Computed values

a-HfO2 (6.7 OH/nm²), reaction O-H* + HfCp(NMe2)3 → O-Hf(C5H5)(NMe2)2* + HNMe2 (HfCp(NMe2)3 = (cyclopentadienyl)tris(dimethylamido)hafnium) at a full inhibitor layer of 1-hexyne (bound by BuCCH + OH* → C6H9* + H2O; 5.0 per nm²), less one molecule per cell,, in-plane cell area 1.19 nm², pressure of the gas 10 Pa by transition-state theory on rev-vdW-DF2//r2SCAN+rVV10 (remark: not checked against measurements; from a constrained structure, not a true saddle; one patch of a glass that a learned potential made; the final products' energy is unknown; with estimated vibrations) → log10(r_net / s⁻¹) per site at 150 °C, competing reactions neglected -43.9, log10(r_net / s⁻¹) per site at 250 °C, competing reactions neglected -36.9, log10(r_net / s⁻¹) per site at 350 °C, competing reactions neglected -32.1
clean (100)-oriented TiN surface, reaction Co(CO)3(NO) → Co(CO)3* + NO*, in-plane cell area 1.16 nm², pressure of the gas 10 Pa by transition-state theory on rev-vdW-DF2//r2SCAN+rVV10 (remark: this method missed its lab check on sticking probabilities; its electronic state is in doubt; the adsorbed molecule has a nearly broken bond; the saddle may be that of another motion; with estimated vibrations) → log10 of the first-order rate constant for reaction of the adsorbed species, in s⁻¹, at 250 °C 2.8
Ru(0001) (clean surface), reaction Hf(MeCp)2Me2 → Hf(MeCp)Me2* + MeCp* (Hf(MeCp)2Me2 = dimethylbis(methylcyclopentadienyl)hafnium) at a full inhibitor layer of butanethiol (bound by BuSH → C4H9S* + ½ H2; 5.7 per nm²), surface cell area 1.57 nm² by rev-vdW-DF2//r2SCAN+rVV10 (remark: not checked against measurements; a surface atom is drawn up, over an unknown barrier; the top may be a constrained point on the way into the layer) → transition-state energy referenced to the reactants at infinite separation 6.87 eV, transition-state energy difference between the inhibited and uninhibited surfaces (inhibited − uninhibited, each at its best site) 9.22 eV
W(110) (clean surface), reaction [C4H9S]* + Hf(MeCp)2Me(OMe) → Me* + [C4H9S]Hf(MeCp)2(OMe) (Hf(MeCp)2Me(OMe) = methoxo(methyl)bis(methylcyclopentadienyl)hafnium) at a full inhibitor layer of butanethiol (bound by BuSH → C4H9S* + ½ H2; 6.1 per nm²), less one molecule per cell,, in-plane cell area 1.48 nm², pressure of the gas 10 Pa by transition-state theory on rev-vdW-DF2//r2SCAN+rVV10 (remark: not checked against measurements; from a constrained structure, not a true saddle; the reference layer relaxed to a lower form; with estimated vibrations) → log10 of the first-order rate constant for reaction of the adsorbed species, in s⁻¹, at 250 °C -41.8